With r2SCAN+rVV10, we obtain for Rb2K2OCl2 (I4/mmm, no. 139) a cell volume per atom of 30 A^3/atom.
With r²SCAN, we obtain for klebelsbergite (Sb4O4(SO4)(OH)2) an electric field gradient Vzz at S of 1.89 ×10²¹ V/m², a η of the EFG at S of 0.65, a S quadrupolar coupling constant CQ (absolute value) of 3.17 MHz and a position of the highest-frequency peak in the sulfur NQR spectrum of 1.69 MHz.
Calculations on Cs2AlHF4 (P4/mmm, no. 123) with r²SCAN yield an Al–F nearest-neighbor distance of 1.79 Å, an Al–H nearest-neighbor distance of 1.89 Å and a Cs–F nearest-neighbor distance of 3.06 Å.
Calculations on V4ZnGeC2 (P-6m2, no. 187) with r²SCAN yield an interband part of Im ε(ω) at a photon energy of 0.5 eV of 90, an interband part of Im ε(ω) at a photon energy of 0.75 eV of 62, an interband part of Im ε(ω) at a photon energy of 1 eV of 35, an interband part of Im ε(ω) at a photon energy of 1.25 eV of 30, an interband part of Im ε(ω) at a photon energy of 1.5 eV of 21 and an interband part of Im ε(ω) at a photon energy of 2 eV of 23.
Calculations on C13H8Co2MoO7 (P-1) with r2SCAN+rVV10 shifted to the HSE06 gap yield a long-wavelength index of refraction of 2.16, an optical dielectric constant of 4.65, a refractive index at 589 nm of 2.39, a long-wavelength refractive-index anisotropy of 0.065, a Δn(589 nm) of 0.149 and a direct absorption onset at α = 1 μm⁻¹ of 2.48 eV.
Calculations on C12H24CdN10O10 (P-1) with r2SCAN+rVV10 yield an E(VB) − E(VB−1) of 0.00 eV.
With r²SCAN, we obtain for Sr2Ni3Zn2 (C2/m, no. 12) an interband part of Im ε(ω) at a photon energy of 0.5 eV of 53, an interband part of Im ε(ω) at a photon energy of 0.75 eV of 38, an interband part of Im ε(ω) at a photon energy of 1 eV of 35, an interband part of Im ε(ω) at a photon energy of 1.25 eV of 28, an interband part of Im ε(ω) at a photon energy of 1.5 eV of 22 and an interband part of Im ε(ω) at a photon energy of 2 eV of 13.
With r²SCAN, we obtain for Sc3Hf2Sb3 (P63/mcm) a partial DOS of Sc 3d states at EF per eV and Sc atom of 0.54, a partial DOS of Hf 5d states at EF per eV and Hf atom of 0.84, a partial DOS of Sb 5s states at EF per eV and Sb atom of 0.010 and a partial DOS of Sb 5p states at EF per eV and Sb atom of 0.081.